rhombohedral Co6Al [R-3]
functional: PBEsol
magnetization M: 1.37 μB per atom

rhombohedral Ba2MnGa2O6 [R-3m]
functional: OFR2
magnetization M: 0.27 μB per atom

cubic MnAl [Pm-3m], -1.5% uniaxial strain along [111]
functional: PBEsol+SOC
magnetization M: 0.93 μB per atom

tetragonal Ni9GaGe2 [I4/mmm], I4/mmm order with 67% unlike pairs
functional: PBEsol
magnetization M: 0.03 μB per atom

Mn2Co4SiGe [P4/mmm], +2% biaxial strain in the (001) plane, other dimensions held
functional: r²SCAN
magnetization M: 1.25 μB per atom

tetragonal Hf4FeIr3 [I4/mmm]
functional: r2SCAN-L
magnetization M: 0.18 μB per atom

Fe2NiSn [P4/mmm], on the lattice of Ir2NiSn
functional: HSE06
magnetization M: 1.61 μB per atom

TaTiS2Se2, sheet
functional: HSE06
remark: doubtful
magnetization M: 0.17 μB per atom

trigonal Hf5TaVC3 [P3m1], at 1.5 GPa
functional: r²SCAN
magnetization M: 0.18 μB per atom

tetragonal VIr4Co3 [I4/mmm]
functional: PBEsol+SOC
magnetization M: 0.36 μB per atom

tetragonal CoRh4Ni2Cu [P4mm]
functional: PBEsol
magnetization M: 0.24 μB per atom

rhombohedral Pd2Cu3Ni2 [R3m]
functional: PBEsol
magnetization M: 0.11 μB per atom